First-principles data

With r²SCAN+U+rVV10, we obtain for trigonal Cs₂PbMnBr₆ (P-3m1) an electron effective mass of 1.40 m_e.
Calculations on monoclinic LiTlSrCl₄ (P2₁/m) with r²SCAN+rVV10 yield an electron effective mass of 0.97 m_e.
With DFT-r2SCAN, we obtain for monoclinic AcRuO₄Cl (C2/m) an electron effective mass of 12.00 m_e.
Calculations on monoclinic BaCoS₂ (P2₁/m) with DFT-r2SCAN yield an electron effective mass of 2.50 m_e.
With DFT-r2SCAN, we obtain for triclinic Pb₂P₂O₇ (P-1) an electron effective mass of 0.99 m_e.
Calculations on orthorhombic BaCu₂SnSe₄ (I222) with r²SCAN+rVV10 yield an electron effective mass of 0.44 m_e.
With r²SCAN+rVV10, we obtain for triclinic C₁₇H₁₅N₃O₄S (P-1) an electron effective mass of 9.30 m_e.
Calculations on C15H19NO3 (P21) with r²SCAN+rVV10 yield an electron effective mass of 18.00 m_e.